compound; symmetry; method; result
K₂SiAs₂; Ibam, no. 72; r2SCAN+rVV10; "computed Kane energy E_P of the lowest direct interband transition 0.37 eV; computed blueshift of the optical absorption onset from the electronic band gap 0.46 eV"
LiSbS₂; C2/c, no. 15; r2SCAN+rVV10; computed Kane energy E_P of the lowest direct interband transition 0.00 eV
Hg₂Sb₄O₅Br₄; C2/c, no. 15; r²SCAN; computed Kane energy E_P of the lowest direct interband transition 0.02 eV
YGaS₂; R3m, no. 160; r²SCAN; computed Kane energy E_P of the lowest direct interband transition 1.30 eV
CaGa2SbH2; P1; r²SCAN; "computed Kane energy E_P of the lowest direct interband transition 7.31 eV; computed blueshift of the optical absorption onset from the electronic band gap 0.30 eV"
Rb₂Hg₃Sn₂F₁₂; C2/m, no. 12; r2SCAN+rVV10; computed Kane energy E_P of the lowest direct interband transition 2.63 eV
InNbO₃; I4₁md, no. 109; r²SCAN; computed Kane energy E_P of the lowest direct interband transition 0.83 eV
BaCuScTe₃; Cmcm, no. 63; r²SCAN; computed Kane energy E_P of the lowest direct interband transition 0.29 eV
CsBrF; I4/mmm; r2SCAN+rVV10; computed Kane energy E_P of the lowest direct interband transition 0.03 eV
LiTi6Nb3O20; Cmm2; r²SCAN; computed Kane energy E_P of the lowest direct interband transition 0.00 eV
K₂SrZn₂O₄; C2/m, no. 12; r²SCAN; computed Kane energy E_P of the lowest direct interband transition 0.85 eV
Li₂HgCl₂; I4/mmm, no. 139; r2SCAN+rVV10; computed Kane energy E_P of the lowest direct interband transition 6.32 eV